Computed values

formula  symmetry  case  expt.  method  remark  result
germanium diselenide  Fdd2, orthorhombic  substitutional scandium on the germanium site (site 1 of 2), on 1 of 12 sublattice sites  undoped GeSe2 (amorphous): optical gap 2.18 eV (298 K, Tauc gap)  HSE06 hybrid DFT  -  calculated largest spacing between adjacent energy levels near the Fermi level 1.083 eV; calculated gap between the highest occupied and lowest unoccupied levels 0.000 eV; highest spin moment of any atom 0.166 Bohr magnetons
Y4PdAg2Ga  R-3m  -  -  HSE06 hybrid DFT  -  calculated energy gap 0.00 eV
TiNiAg  I4mm, tetragonal  -  -  OFR2  -  mean density of states in a window of roughly ±0.4 eV centred on EF 0.469 states/eV per atom
Y₂PtAl  P4/mmm, tetragonal  -  -  MACE-MPA-0 (machine-learned potential)  -  bulk modulus 82 GPa
LaRhPdSbAs  -  (100)-oriented film, ≈9-Å-thick layer with the outermost Rh substituted by Cu, indices in the ordered crystal's lattice basis  -  HSE03  -  calculated energy gap 0.00 eV
Mo₂Zn (10-10) surface  P-3m1, trigonal  15.3 Å thick film  -  HSE06 hybrid DFT  doubtful: it includes the strain energy of another functional's geometry  surface energy 3.38 J m⁻²
BaRh₂Sn (10-10) surface  P6₃/mmc, hexagonal  3.9 Å thick film  -  GGA-PBEsol  -  calculated energy gap 0.00 eV
Y₂GaTe  C2/c, monoclinic  substitutional aluminum on the gallium site, on 1 of 10 sublattice sites  -  r2SCAN meta-GGA  -  mean density of states in a window of roughly ±0.4 eV centred on EF 0.546 states/eV per atom
Sr₂Ag₃In₆ (10-10) surface  P-62m, hexagonal  7.3 Å thick film  -  HSE06 hybrid DFT  -  calculated energy gap 0.00 eV
TiWCu  P4/nmm, tetragonal  -  -  HSE06 hybrid DFT  -  mean density of states in a window of roughly ±0.4 eV centred on EF 0.408 states/eV per atom
NiAl₂  -  (100)-oriented film, approximately 8 Å in thickness, {100}-oriented in the parent tetragonal frame, silicon in place of the outermost aluminum  -  HSE06 hybrid DFT  -  calculated energy gap 0.00 eV
Ni₂PtF₈ (001) surface  C2/m, monoclinic  8.3 Å thick film  -  GGA-PBEsol  not the ground state  highest spin moment of any atom 1.623 Bohr magnetons
cubic perovskite potassium nickel trifluoride  -  neutral nickel monovacancy, relative to the pure elements, supercell of 40 atoms  -  vdW-DF2  doubtful: it includes the strain energy of another functional's geometry  formation enthalpy 3.62 eV
In₃Ga₂Sb₅  Cm, monoclinic  -  -  r2SCANh  -  calculated largest spacing between adjacent energy levels near the Fermi level 0.437 eV; calculated gap between the highest occupied and lowest unoccupied levels 0.437 eV
SrAu₂Zn₂ (100) surface  P4/nmm, tetragonal  9.0 Å thick film  -  r2SCAN meta-GGA  -  vacuum work function 3.56 eV
TiCoAs  Pnma  (010) surface, 7.3 Å film  -  HSE06 hybrid DFT  -  mean density of states in a window of roughly ±0.2 eV centred on EF 0.399 states/eV per atom